Computed values

Crystal  Case  Theory  Remark  ΔBE(Ga 2p) relative to the Ga mean in the defect-free film [eV]
melt-quenched amorphous InGaZnO4 (quench rate 3 K/ps)  Ga atom (with a share of the trapped electrons; neighbours O at 1.87, 1.93 and 1.98 Å; nearest metal Zn at 2.39 Å; 4.47 Å from the defect) at interstitial H (charge -1; as a hydroxyl; nearest metals Ga at 2.4 Å, Zn at 2.5 Å, Zn at 2.6 Å, In at 2.7 Å and In at 2.8 Å)  HSE06 ΔSCF on r2SCAN geometries  not checked against measurements; a learned potential made the glass; metals trap two of the electrons, and in HSE06 such forms are almost never as stable as charge +1; includes a lasting rearrangement of the glass; without the cell's charged background, about 0.2 eV higher per unit of positive charge  -0.10